First-principles data

Formula, Space group, System, Functional, Remark, Result
Rb₃Tl₂I₅, C2/m, rubidium self-interstitial, r²SCAN+rVV10 with HSE06 band edges, further charges may be stable, transition level above valence band (+1/0) 2.33 eV; transition level below conduction band (+1/0) 1.48 eV
Li₄AgCrCl₈, Cmmm, -, r²SCAN + SOC, -, "orbital moments (spins along c, Cr) -0.015 μB"